Calculated properties

formula & space group & case & functional & remark & result \\
\hline
amorphous In-Ga oxide (In:Ga = 1:2) & - & O atom (bonded to 3 Ga; 2.77 Å from the defect) at interstitial H (charge +1; as a hydroxyl; nearest metals Ga at 2.2 Å, Ga at 2.4 Å, Ga at 2.5 Å, In at 2.9 Å and Ga at 3.3 Å) & LAK on r2SCAN geometries & such values missed their lab check; a learned potential made the glass & quadrupole coupling C_Q of ¹⁷O 6.29 MHz \\
a shorted capacitor of wurtzite AlN (0001) between Pt(111) electrodes & - & 8 cation planes thick, fcc Pt strained to fit the film, abrupt single-domain model, with 1/3 H added for each outermost cation at its top interface, polarized toward the top interface & TASK on r2SCAN+rVV10 geometries & not checked against measurements; an electrode reconstructed; an electrode reconstructed in the reference capacitor & shift of the top interface's electron barrier from the stoichiometric interface's -0.11 eV \\
a-C:H with 36 at.% H (modeled as C$_{96}$H$_{54}$) & - & reaction C-C + HBr → C-Br + H-C of one molecule with one C-C bond, min. found across such bonds & r2SCAN on r2SCAN+rVV10 geometries & barely checked against measurements; the glass is a bond-switching model; probably about 0.2 eV too low, to judge by coupled cluster on molecules; the molecule may have easier ways to react & transition-state energy (relative to the free gas and the empty glass) 0.61 eV \\
OH-terminated m-HfO$_2$($\bar{1}$11) (terminal OH: 2.3 nm⁻², bridging OH: 2.3 nm⁻²) & - & Ti atom (bonded to 4 I, and to O of the surface) of intact adsorbed TiI4, adsorbed at an areal density of 0.76/nm² & r2SCAN on r2SCAN+rVV10 geometries & a bond of the surface opens & Bader charge of Ti (ground state) 1.86 e \\
BN & F-43m & Mg on B's site next to interstitial H, charge -1, spin 1/2, about C3v symmetry, nucleus: N with 4 B at 1.54 to 1.57 Å, 3.17 Å from the atom with the most spin, mean of 3 alike & r2SCAN on HSE06 geometries & this charge is never the stable one; in a test radical the isotropic part was over 25% off the all-electron value & isotropic ¹⁴N hyperfine coupling a 6.28 MHz; axial ¹⁴N hyperfine coupling b (A∥ = a + 2b) 0.54 MHz \\
self-trapped holes (a peroxide at charge +2) in amorphous InGaZnO4 of low density (5.53 g/cm³) & - & within a few Å of an O site at E$_V$, original bond distances 1.95 Å (Ga–O) and 1.97/2.04/2.08 Å (Zn–O) & DFT-HSE06 & a learned potential made the glass; not checked against measurements, and a related check on crystals missed; a single hole may be bound too weakly; one site in one model; includes a lasting rearrangement of the glass; a lower form of another sort isn't counted & effective correlation energy U -1.65 eV \\
rhodium silicide (RhSi) & Pnma & vacancy-mediated Zn diffusion, Si-substitutional, in a pair with V_Si, axes chosen so that c > a > b & DFT-r2SCAN & not checked against measurements; activation energies built on it missed their lab check & migration barrier (along [010]) 0.78 eV; upper bound on the migration barrier (in all three dimensions) 1.72 eV; top of the highest hop in which the guest moves (above the lowest guest-vacancy pair) 0.64 eV \\
amorphous mixed oxide of indium, gallium and zinc in the atomic proportions 1:3:6 & - & Zn atom (with a share of the trapped electrons; neighbours O at 1.97, 2.08 and 2.12 Å; nearest metal In at 2.59 Å; 4.32 Å from the defect) at interstitial H (charge -1; as a hydroxyl; nearest metals Zn at 2.4 Å, Zn at 2.4 Å, Ga at 2.6 Å, In at 2.7 Å and Ga at 3.0 Å) & DFT-r2SCAN & a learned potential made the glass; metals trap two of the electrons, and in HSE06 such forms are almost never as stable as charge +1; includes a lasting rearrangement of the glass & gain of s electrons in the atom's sphere (relative to the same atom without the defect) 0.08 \\
amorphous InZnO_x (In/Zn = 5/1) & - & O atom (bonded to 3 In and 1 Zn; 3.54 Å from the defect) at an O vacancy holding two H (charge 0; as two H on metals; the missing O was bonded to 3 In; nearest metals In at 2.0 Å, In at 2.1 Å, In at 2.2 Å, In at 3.3 Å and Zn at 3.3 Å) & DFT-r2SCAN & not checked against measurements; a learned potential made the glass; with the core hole its sign may differ & initial-state O 1s binding-energy shift (relative to its element's mean in the defect-free film) 0.14 eV; initial-state O 1s binding-energy shift (relative to the same atom without the defect) -0.46 eV \\
amorphous InZnO_x (In/Zn = 2/1) & - & O atom (of a hydroxyl; neighbours Zn at 2.06 Å (which has 4 O), In at 2.19 Å (6 O); H at 0.995 Å; 1.0 Å from the defect) at interstitial H (charge -1; as a hydroxyl; nearest metals Zn at 2.4 Å, In at 2.8 Å, In at 2.9 Å, In at 3.0 Å and In at 3.1 Å) & LAK ΔSCF on r2SCAN geometries & a learned potential made the glass; metals trap two of the electrons, and in HSE06 such forms are almost never as stable as charge +1; without the cell's charged background, about 0.2 eV higher per unit of positive charge & core-level O 1s binding-energy shift (relative to its element's mean in the defect-free film) 1.28 eV \\
gaseous MgCp(CF3) & - & name: (cyclopentadienyl)(trifluoromethyl)magnesium & ωB97M-V without VV10//ωB97X-D3(BJ) & not checked against measurements & mean static electronic polarizability 13.2 Å³ \\
amorphous mixed oxide of indium, gallium and zinc in the atomic proportions 5:1:3 & - & O atom (neighbours Ga at 2.00 Å (which has 6 O), In at 2.14 Å (6 O), In at 2.19 Å (6 O), In at 2.25 Å (5 O)), quenched structure 6, no defects & HSE06 ΔSCF on r2SCAN geometries & not checked against measurements; a learned potential made the glass & core-level O 1s binding-energy shift (relative to its element's mean in the defect-free film) 0.05 eV \\
additional Cl atom in a-Ti$_{35}$Al$_{15}$N$_{50}$ & - & one simulation cell, top saddle of the lowest-energy percolating diffusion path, with Al at 2.14 Å and Ti at 2.32, 2.36, 2.63 Å, ZPE neglected & RPBE on rescaled r2SCAN geometries & not checked against measurements; the glass itself settled at a saddle, which makes this unsure; a cell of the glass isn't fully settled; the settled glass's own saddles weren't calculated, which makes the barrier unsure; one hop may have a higher saddle; an unconverged hop may be higher; for H in metallic glasses such barriers are mostly above the measured ones; a learned potential made the glass & activation energy of permeation (per atom, from Cl2 gas) 2.19 eV \\
amorphous mixed oxide of indium, gallium and zinc in the atomic proportions 5:1:6 & - & Zn atom (bonded to 5 O at 2.01 to 2.23 Å), quenched structure 5, no defects & DFT-r2SCAN & such values missed their lab check; a learned potential made the glass & quadrupole coupling C_Q of ⁶⁷Zn 13.3 MHz; field-gradient asymmetry η 0.43 \\
the aqueous cleavage of the Si-Si bond of Si(OH)3-SiH2F (a cluster model of silicon) by F⁻ & - & 3 further explicit waters, etchant at 1 mol/L, associative path & LC-ωPBE-D3(BJ)/SMD//B3LYP-D4 & this method missed its lab check & Gibbs energy of the reactant complex relative to the separated reactants (25 °C) 16.9 kJ/mol; Gibbs energy of the first transition state relative to the separated reactants (Si-F forms, 25 °C) 38.8 kJ/mol; Gibbs energy of the intermediate relative to the separated reactants (adduct, 25 °C) 27.1 kJ/mol; Gibbs energy of the second transition state relative to the separated reactants (Si-Si breaks and H transfer, 25 °C) 70.4 kJ/mol; Gibbs energy of the product complex relative to the separated reactants (25 °C) -78.9 kJ/mol \\
reaction SiH4* + F* → SiH3* + HF* on Si-terminated IrSi(011) (axes b < a < c) precovered with 5.1 F per nm² & - & simulation cell of 1.57 nm² in the surface plane & RPBE//rev-vdW-DF2 & an adsorbed state may be short-lived; it may split as it lands; the surface itself rearranges; the layer rearranges into a higher form than its reference, and a lower one may exist; the barrier may be too high, as the path starts above the reactants' lowest state; DFT didn't follow the whole path & activation barrier from the separately adsorbed reactants 1.28 eV \\
Ca- and Ta-codoped o-HfO$_2$ (Pca2₁), Ca at 3.12% and Ta at 6.25% of the cation sublattice & - & zero stress, single Hf$_{29}$Ta$_2$CaO$_{64}$ SQS, homogeneous polarization switching via Pbcm, O ions crossing the cation planes & DFT-r2SCAN & the same calculation in r2SCAN+rVV10 missed its lab check; real films switch at far lower fields & intrinsic coercive field from the path's steepest slope (forward) 19.2 MV/cm; intrinsic coercive field from the path's steepest slope (backward) 20.0 MV/cm \\
amorphous GaZnO_x (Ga/Zn = 1/5) & - & Zn atom (neighbours O at 1.92, 1.97, 1.99 and 2.04 Å; nearest metal Ga at 2.87 Å; 5.03 Å from the defect) at an O vacancy holding one H (charge 0; as H on metal; the missing O was bonded to 1 Ga and 2 Zn; nearest metals Ga at 1.8 Å, Zn at 1.9 Å, Zn at 1.9 Å, Zn at 3.2 Å and Zn at 3.3 Å) & LAK on r2SCAN geometries & not checked against measurements; a learned potential made the glass; it may ionize in a larger cell; the isotropic part lacks core polarization; this form is never the stable one in HSE06 & isotropic ⁶⁷Zn hyperfine coupling 14.6 MHz; principal ⁶⁷Zn hyperfine value (smallest in size) 13.8 MHz; principal ⁶⁷Zn hyperfine value (middle in size) 14.0 MHz; principal ⁶⁷Zn hyperfine value (largest in size) 15.9 MHz \\
zirconium carbide (ZrC) & Fm$\bar{3}$m & vacancy-mediated In diffusion, replacing carbon, with a carbon-site vacancy as its partner & DFT-r2SCAN & - & Bader charge of In (at the transition state) -0.38 e; magnetic moment of In (at the transition state) 0 μB; relaxation volume (at the transition state) 27.3 Å³; shortest In-C distance (at the transition state) 2.20 Å; shortest In-Zr distance (at the transition state) 2.62 Å \\
Cl_O defect in a-In-Ga-Zn-O with a cation ratio of In:Ga:Zn = 2:3:1 & - & E$_F$ − E$_{CBM}$ = 0, vs. ½Cl$_2$ and ½O$_2$ & DFT-HSE06 & a learned potential made the glass; not checked against measurements & standard deviation over sites of the formation energy (charge +1) 0.35 eV \\
cubic diamond (carbon) & - & complex of substitutional Be and substitutional N, charge -1, atom: N with 3 C at 1.51 Å and 1 Be at 1.65 Å, part of the defect & r2SCAN ΔSCF & such values missed their lab check; one k-point can split like atoms by about 0.3 eV & core-level N 1s binding-energy shift (relative to N on C's site at charge +1) -3.39 eV; initial-state part of the N 1s shift (relative to N on C's site at charge +1) -3.90 eV; final-state (screening) part of the N 1s shift (relative to N on C's site at charge +1) 0.51 eV \\
the reaction cyclo[CH2CH2CH2CH2CH2CH]* → cyclo[CH2CH2CH2CH2CHCH]* + H* on Si/Ti-terminated C54-TiSi2(131) (axes a < b < c) & - & - & optB88-vdW//rev-vdW-DF2 & not checked against measurements & reaction energy (each species adsorbed separately) 0.37 eV \\
wurtzite gallium nitride & P6$_3$mc & complex of a substitutional Mn impurity at the Ga site and F at an interstitial site, charge -1, spin 2, about Cs symmetry, nucleus: Ga with 4 N at 1.94 to 1.95 Å, 3.19 Å from the atom with the most spin, mean of 2 alike & DD-PBE0 on HSE06 geometries & - & quadrupole coupling eQVzz/h of ⁶⁹Ga 2.26 MHz; net spin on the atom (in its Voronoi cell) 0.009 electrons \\
diffusion of the interstitial B in bulk NiAl & - & - & RPBE & the same calculation in r2SCAN missed its lab check & migration barrier 0.17 eV \\